Simulation summary

- SbI3Cl8 (P-1), +1% uniaxial strain along [100]: MACE-MPA-0+D3(BJ) (machine-learned potential) strain energy per atom 0.141 meV per atom, applied uniaxial stress (σ > 0 for tension) 0.134 GPa
- wurtzite cadmium monosulfide, (0001) biaxial strain, ε = -1.5%: Stillinger-Weber (force field) strain energy per atom 4.953 meV per atom, mean biaxial stress (tension positive) -2.178 GPa
- Zn3S2Se (P3m1), +1.2% biaxial strain in the (0001) plane: PBEsol strain energy per atom 2.515 meV per atom, mean biaxial stress (tension positive) 1.763 GPa
- AgCd2AlS4 (Pmn21), +3% biaxial strain in the (001) plane, other dimensions held: PBE (remark: doubtful: it includes the strain energy of another functional's geometry) strain energy per atom -14.44 meV per atom
- σ-Ta₂Al (#136), uniaxially strained by -1% along [110]: MACE-MPA-0 (machine-learned potential) strain energy per atom 1.229 meV per atom, applied uniaxial stress (σ > 0 for tension) -2.293 GPa
- HgZnCl4, sheet, +3% uniaxial strain in its plane, at right angles to a shortest lattice vector, other dimensions held: PBE strain energy per atom 2.772 meV per atom, in-plane uniaxial stress (+ tensile, − compressive) 0.750 N/m
- Sc2In3AlN6 (Amm2), -1.5% uniaxial strain along [010]: PBEsol strain energy per atom 2.002 meV per atom, applied uniaxial stress (σ > 0 for tension) -3.657 GPa
- Ti2NbVN4 (R3m), -1.5% biaxial strain in the (10-10) plane: MACE-MPA-0 (machine-learned potential) strain energy per atom 5.414 meV per atom, mean biaxial stress (tension positive) -6.052 GPa